Compound; Symmetry; Functional; ε_elec from r2SCAN; experiment
CdAlSbS; R3m; r²SCAN; 7.65; -
tetragonal copper(I) sulfide; -; r²SCAN; 11.66; -
Bi2Sn2Te5; P-3m1; r²SCAN; 28.39; -
barium zirconium borate (BaZr(BO3)2); R-3c; r²SCAN; 3.28; -
half-Heusler zirconium nickel tin; -; r²SCAN; 19.31; -
Y3GaO6; Cmc21; r²SCAN; 3.85; -
alpha-dipotassium carbonate; -; r²SCAN; 2.24; -
Y2Ti2O5S2; I4/mmm; r²SCAN; 6.14; -
RbNaCd3O4; Cm; r²SCAN; 4.54; -
delafossite copper indium oxide; -; r²SCAN; 4.99; -
CuIn2AsS2; Cm; r²SCAN; 10.53; -
rutile-type zirconium dioxide; -; r²SCAN; 4.67; ZrO2 (phase not stated): electronic permittivity = 4.8 (refractive index squared)